formula & case & functional & remark & emission width at 0 K (hole capture at charge -1) [eV] \\
\hline
monoclinic hafnium oxide & H–F complex (Hᵢ–F_{O}), O sublattice position coordinated by 3 Hf atoms, mean separation 2.08 Å, total spin magnetization 0 μB (charge state 0), 1 μB (charge state -1) & HISS & one charge is never the lowest (negative U); the host also self-traps holes; such values missed their lab check & 0.56 \\